With HISS, we obtain for V_O near the interface of amorphous HfO2 deposited on monolayer WS2 (6.1 Å into the amorphous HfO2 from interface 2, at a site bonded to 3 Hf) (remark: one site in one model; one charge is only metastable; a nearby site is lower; a lower state of another sort isn't counted; not converged with the cell's size; a lower structure may be missing; the same calculation in HSE06 missed its lab check) a thermodynamic charge transition level ε(+2/+1) relative to the valence band maximum of monolayer WS2 of 3.37 eV and a thermodynamic charge transition level ε(+2/0) relative to the valence band maximum of monolayer WS2 of 3.12 eV.